DFT results

RPBE + transition-state theory with r2SCAN vibrations predicts that V_Si on Si-terminated C11b MoSi<sub>2</sub>(112) (lowest-energy surface reconstruction found within the (1×1) cell) (remark: the same calculation in r2SCAN missed its lab check on pure metals' adatoms; may depend on the cell's size; this form of the face wouldn't be stable in equilibrium; may not be converged with the cell's size) has a log10 of the surface mass-transport diffusivity δD in cm³/s at 100 °C (along [11-1], stoichiometric crystal) of -32.0, a log10 of the surface mass-transport diffusivity δD in cm³/s at 300 °C (along [11-1], stoichiometric crystal) of -23.9 and a log10 of the surface mass-transport diffusivity δD in cm³/s at 400 °C (along [11-1], stoichiometric crystal) of -21.7.